DFT results

- TiWPt2Al4 in Pmm2, Zn substituting for Al (site 2 of 4), 1 in 16: r2SCAN+SOC (remark: doubtful: it includes the strain energy of another functional's geometry) substitution energy E_sub 0.6 eV
- hafnium digermanide (HfGe2) in C2/c, Ta substitutional on Hf, 1-in-10 replacement: optPBE-vdW (remark: doubtful: it includes the strain energy of another functional's geometry) substitution energy E_sub 1.4 eV
- LaSc2Zn in P4/mmm, Zr substitutional on Sc, 1-in-16 replacement: PBEsol substitution energy E_sub 0.2 eV
- Zr6FeBi2 in P31m, Sb substitutional on Bi, 1-in-6 replacement: HSE06 (remark: doubtful: a reported test of magnetic order or of stability may not show what is said of it) substitution energy E_sub -1.3 eV
- Zr4GaSb in P4/mcc, Hg substitutional on Ga, 1-in-4 replacement: r2SCAN+SOC (remark: doubtful: it includes the strain energy of another functional's geometry) substitution energy E_sub 1.2 eV
- CuInSiO4 in Imma, Al substitutional on Si, 1-in-6 replacement: PBEsol substitution energy E_sub 0.1 eV
- scheelite-type CaMoO4 in I41/a, Ga substituting for Ca, 1 in 4: r²SCAN (remark: doubtful: it includes the strain energy of another functional's geometry) substitution energy E_sub 6.3 eV
- FeCo2NiB4 in Pm, C substituting for B (site 3 of 4), 1 in 16: PET-OMAD-S (machine-learned potential) substitution energy E_sub 2.0 eV
- Hf3GeO8 in I-42m, In substituting for Hf (8-fold site), 1 in 12: r²SCAN (remark: doubtful) substitution energy E_sub 8.5 eV
- Ag5CuAl4 in Pm, Mg substituting for Ag (site 4 of 5), 1 in 20: optPBE-vdW (remark: doubtful: it includes the strain energy of another functional's geometry) substitution energy E_sub -0.1 eV
- Sc2NbSi2 in P4/mbm, Hf substitutional on Nb, 1-in-6 replacement: r2SCAN+SOC substitution energy E_sub -0.1 eV
- AgInGa2 in P4/mmm, Au substitutional on Ag, 1-in-8 replacement: MACE-MPA-0 (machine-learned potential) substitution energy E_sub -0.4 eV
- chalcopyrite AgInSe2 in I-42d, Hg substituting for In, 1 in 10: r²SCAN substitution energy E_sub 1.8 eV
- Sc5Pt4Sn in P4/mmm, Zr substituting for Sc (site 3 of 3), 1 in 20: r²SCAN substitution energy E_sub 0.6 eV
- tetradymite (Bi2Te2S) in R-3m, Br substituting for Te, 1 in 14: MACE-MPA-0+D3(BJ) (machine-learned potential) substitution energy E_sub -0.8 eV
- KLa2TaO6 in R3, W substitutional on Ta, 1-in-4 replacement: optB86b-vdW (remark: doubtful: it includes the strain energy of another functional's geometry) substitution energy E_sub 3.6 eV
- LaAgO in P4/nmm, Mn substitutional on Ag, 1-in-8 replacement: r2SCAN+rVV10 substitution energy E_sub 1.0 eV
- In2Al5P2As5 in R3m, Si substitutional on As (site 1 of 5), 1-in-20 replacement: r2SCAN+D3(BJ) substitution energy E_sub 2.4 eV
- HfPtNiZn in I-4m2, Zr substitutional on Hf, 1-in-8 replacement: SevenNet-0 (machine-learned potential) substitution energy E_sub 0.2 eV
- Cd4Zn3Te7 in R3m, Tl substitutional on Cd (site 1 of 4), 1-in-12 replacement: SOGGA (remark: doubtful: it includes the strain energy of another functional's geometry) substitution energy E_sub 1.1 eV
- K2Li2SSe in P4mm, As substituting for S, 1 in 4: r²SCAN substitution energy E_sub 3.1 eV
- Nb3Te4 in P63/m, Cl substitutional on Te (6-fold site), 1-in-16 replacement: r2SCAN+D3(BJ) (remark: doubtful) substitution energy E_sub -0.4 eV
- PtAuCuIn in I-4m2, Fe substitutional on Pt, 1-in-8 replacement: BEEF-vdW (remark: doubtful: it includes the strain energy of another functional's geometry) substitution energy E_sub 1.3 eV
- HfV3In2C2 in P3m1, Mo substitutional on vanadium (site 3 of 3), 1-in-12 replacement: optB88-vdW (remark: doubtful: it includes the strain energy of another functional's geometry) substitution energy E_sub 0.5 eV
- Nb3In in P4/mmm, Ga substitutional on In, 1-in-8 replacement: PBEsol substitution energy E_sub -0.4 eV
- Au2Zn3Sn2 in P63/mmc, Cd substitutional on Au (11-fold site), 1-in-12 replacement: r2SCAN+SOC (remark: doubtful: it includes the strain energy of another functional's geometry) substitution energy E_sub 1.3 eV
- ordered Rb1.5Na0.5WO4 in P-3m1, S substitutional on O (2-fold site), 1-in-24 replacement: PBEsol substitution energy E_sub 2.4 eV
- In4GaAl3N8 in P3m1, Sn substituting for Al (site 3 of 3), 1 in 9: optB88-vdW (remark: doubtful: it includes the strain energy of another functional's geometry) substitution energy E_sub 3.9 eV
- A15 V3Pd, W substitutional on Pd, 1-in-8 replacement: SevenNet-0 (machine-learned potential) substitution energy E_sub 0.1 eV
- eulytite (bismuth orthosilicate), Ti substitutional on Bi, 1-in-8 replacement: TM (remark: doubtful: it includes the strain energy of another functional's geometry) substitution energy E_sub -2.5 eV
- BaAg2GeSe4 in I222, Ga substitutional on Ge, 1-in-4 replacement: BEEF-vdW (remark: doubtful: it includes the strain energy of another functional's geometry) substitution energy E_sub -0.5 eV
- Al8C3N4 in R-3m, F substituting for N (site 2 of 2), 1 in 12: PET-MAD-S 1.6 (machine-learned potential) substitution energy E_sub 0.6 eV